First-principles data

CH3N(a) → CH2N(a) + H(a) on CoSi2(110)-Co/Si / RPBE//rev-vdW-DF2 (remark: not checked against measurements) / reaction energy at infinite separation of the adsorbed species: 0.79 eV
tantalum disilicide (TaSi2) (P6_222, No. 180), freestanding nanowire (growth direction [2-1-10], diameter 0.59 nm), 9-atom Ta3Si6 repeat unit, axial transport at 300 K / RPBE on rescaled r²SCAN geometries (remark: not checked against measurements; partly reconstructed from the ideal cut) / ballistic quantum conductance at ΔEF = -0.2 eV: 2.81 G₀ / ballistic quantum conductance at ΔEF = -0.1 eV: 1.48 G₀ / ballistic quantum conductance at ΔEF = +0.1 eV: 1.01 G₀ / ballistic quantum conductance at ΔEF = +0.2 eV: 1.32 G₀
a-Si:H with 10 at.% H (H12Si108 model), reaction Si-H + H2S → Si-SH + H2 of one molecule with one Si-H bond, reacting bond 1.5 Å long, chosen for a low transition-state energy, attacked atom Si bonded to 1 H and 3 Si, leaving atom H bonded to 1 Si / r²SCAN on r²SCAN+rVV10 geometries (remark: barely checked against measurements; a learned potential made the glass; other bonds change too; probably about 0.2 eV too low, to judge by coupled cluster on molecules; the highest of 3 saddles; includes the molecule's move from another atom, where it may react more easily; a higher saddle may lie on the way; the gap nearly closes, so one determinant may be unreliable) / barrier height from the molecule's lowest-energy configuration adjacent to the bond: 1.19 eV
GaN (wurtzite), Sr content 8.33% and Sn content 8.33% of cation sites, unstressed, disorder represented by a single Ga40Sr4Sn4N48 quasirandom cell / GGA-PBEsol (remark: not checked against measurements) / vL along c at constant D: 7.07 km/s
gas-phase formation of Ti(OH)4 and HI from Ti(OH)3I and H2O by protonolysis / r²SCAN-D4//ωB97X-D3(BJ) (remark: the same calculation in ωB97M-V missed its lab check on transition metals' reaction enthalpies) / ΔrH(298 K): 22.5 kJ/mol
gaseous NiS, name: nickel monosulfide / binary-encounter-Bethe (BEB) theory on G0W0 levels//ωB97X-D3(BJ) (remark: not checked against measurements) / total electron-impact ionization cross section at 10 eV: 0.280 Å² / total electron-impact ionization cross section at 12 eV: 1.04 Å² / total electron-impact ionization cross section at 15 eV: 2.21 Å² / total electron-impact ionization cross section at 20 eV: 3.73 Å² / total electron-impact ionization cross section at 30 eV: 5.79 Å² / total electron-impact ionization cross section at 50 eV: 7.48 Å²
BP (F-43m) with C on 1.56% of the P sites (6.7×10²⁰ cm⁻³), periodic array of neutral dopants, at the undoped r2SCAN lattice, no spin-orbit coupling / TASK on r²SCAN geometries (remark: the same calculation in HSE06 missed its lab check) / calculated doping-induced band gap change between the host-like band edges: -0.014 eV
H3O⁺-assisted cleavage of the Si–N bond of SiF3-NHSiF3 (a Si3N4 model cluster) by HF in water, associative mechanism, 3 additional explicit waters, preformed etchant complex at 1 mol/L / ωB97M-V/C-PCM//B3LYP-D4 (remark: this method missed its lab check; the change with temperature is unreliable; rough, as its top isn't a saddle; ωB97M-V's Si-N barriers are far below those from measured etch rates) / decadic logarithm of the Eyring–Polanyi rate per bond in s⁻¹ at 80 °C with the pre-formed etchant complex at 1 mol dm⁻³: 3.8